[WC] Pt6Cu5Al (C2/m): density of states within about 0.4 eV of the Fermi energy = 0.649 states/eV per atom
[r²SCAN+rVV10] Rh3CuGa4 (C2/m), Co-on-Rh substitution (12-fold site), site fraction 1/12: density of states within about 0.4 eV of the Fermi energy = 0.311 states/eV per atom
[r2SCAN] Co4InS8 (F-43m): density of states within about 0.4 eV of the Fermi energy = 0.590 states/eV per atom
[GAM] Sc8Si3Te4Se (R-3m), neutral Sc vacancy (next to 1 Se, 2 Si and 3 Te), 32-atom cell: density of states within about 0.4 eV of the Fermi energy = 0.310 states/eV per atom
[rev-vdW-DF2] Ir2PdSi2 (P4/mbm): density of states within about 0.4 eV of the Fermi energy = 0.349 states/eV per atom
[vdW-DF3-opt2] Mo2Cr3Fe (R-3m), neutral interstitial C, 24-atom supercell: density of states within about 0.4 eV of the Fermi energy = 1.117 states/eV per atom
[r²SCAN+rVV10+SOC] NbB3 (C2/c), W-on-Nb substitution, 8.33% W-doped: density of states within about 0.4 eV of the Fermi energy = 0.237 states/eV per atom
[WC] L10 CoPt, Mn-on-Co substitution, 25% Mn-doped: density of states within about 0.4 eV of the Fermi energy = 1.098 states/eV per atom, spin polarisation near the Fermi level = -36.89 %, net spin magnetisation per cell = 10.38 μ_B, largest single-site spin moment (m_max) = 3.345 μ_B
[HSE06] W2RhCo (I4/mmm), vanadium-on-W substitution, site fraction 1/16: density of states within about 0.4 eV of the Fermi energy = 0.410 states/eV per atom
[SG4] tI32-BaGe3: density of states within about 0.4 eV of the Fermi energy = 0.404 states/eV per atom
[r²SCAN+D3(BJ)-ATM] Y5Ge6 (Cmmm), Ga-on-Ge substitution (9-fold site), 16.7% Ga-doped: density of states within about 0.4 eV of the Fermi energy = 0.462 states/eV per atom
[HSE03+SOC] Ta4SbS7 (P-6m2), middle pair: density of states within about 0.4 eV of the Fermi energy = 0.405 states/eV per atom
[BEEF-vdW] YWC2 (Pnma), Si-on-C substitution (next to 2 W), site fraction 1/16: density of states within about 0.4 eV of the Fermi energy = 0.327 states/eV per atom
[HISS] Ba2Rh (P42/mnm), neutral Ba interstitial, 24-atom supercell: density of states within about 0.4 eV of the Fermi energy = 0.640 states/eV per atom
[r2SCAN] In3GaNAs3 (P1), Si substituting for Ga, 1 in 4: density of states within about 0.4 eV of the Fermi energy = 0.097 states/eV per atom
[r2SCAN] PdNiCuIn2 (P3m1), neutral Pd interstitial, 30-atom supercell: density of states within about 0.4 eV of the Fermi energy = 0.417 states/eV per atom
[TM] MgCuSTe (Cc): density of states within about 0.4 eV of the Fermi energy = 0.274 states/eV per atom
[r2SCAN] HfPd2Cu (Pmmn), Nb-on-Hf substitution, site fraction 1/8: density of states within about 0.4 eV of the Fermi energy = 0.401 states/eV per atom
[r²SCAN+D3(BJ)] NbW3S7Se (P3m1), neutral W vacancy (site 1 of 3), 36-atom supercell: density of states within about 0.4 eV of the Fermi energy = 0.347 states/eV per atom
[r2SCAN] Sc4CNSeS (P2/m): density of states within about 0.4 eV of the Fermi energy = 0.269 states/eV per atom, energy relative to the composition-weighted average of Sc4CNSe2 and Sc4CNS2 in their P2/m forms = 9.156 meV/atom
[LDA] Fe3Si (P63/mmc), In-on-Si substitution, 25% In-doped: density of states within about 0.4 eV of the Fermi energy = 0.805 states/eV per atom, spin polarisation near the Fermi level = -31.44 %, net spin magnetisation per cell = 25.36 μ_B, largest single-site spin moment (m_max) = 2.188 μ_B
[r²SCAN+D3(BJ)] HfTaS2Se2 (C2/m): density of states within about 0.4 eV of the Fermi energy = 0.360 states/eV per atom
[PBEsol] Y4Au3Zn (Pmm2), neutral Y vacancy (next to 3 Au and 4 Zn), 32-atom supercell: density of states within about 0.4 eV of the Fermi energy = 0.796 states/eV per atom
[LDA] TaIrSi (Pnma), Sc-on-Ta substitution, site fraction 1/8: density of states within about 0.4 eV of the Fermi energy = 0.398 states/eV per atom
[r²SCAN+rVV10] YNiB4 (I4/mmm), C-on-B substitution (3-fold site), site fraction 1/16: density of states within about 0.4 eV of the Fermi energy = 0.268 states/eV per atom
[r2SCAN] Mg2AuAg (Fm-3m): density of states within about 0.4 eV of the Fermi energy = 0.262 states/eV per atom
[PBEsol] Ti6ZnBi (Pm-3), neutral Zn-on-Bi antisite, 32-atom supercell: density of states within about 0.4 eV of the Fermi energy = 1.351 states/eV per atom
[HISS] Au2Zn3 (P-3m1): density of states within about 0.4 eV of the Fermi energy = 0.299 states/eV per atom
[mBEEF] NbMo3S2Se6 (Cm), neutral Se-on-Mo antisite (site 1 of 3), 24-atom supercell: density of states within about 0.4 eV of the Fermi energy = 0.412 states/eV per atom
[HSE06] ThRh2B2C (I4/mmm), N-on-B substitution, site fraction 1/10: density of states within about 0.4 eV of the Fermi energy = 0.185 states/eV per atom
[LDA] MnFe9CoPt (P4mm), Ag-on-Fe substitution (site 2 of 6), site fraction 1/18: density of states within about 0.4 eV of the Fermi energy = 1.182 states/eV per atom, spin polarisation near the Fermi level = -11.34 %, largest single-site spin moment (m_max) = 2.645 μ_B
[rev-vdW-DF2] Sn5SiGe6 (P1), Pb-on-Sn substitution (next to 3 Ge and 1 Sn), site fraction 1/10: density of states within about 0.4 eV of the Fermi energy = 0.118 states/eV per atom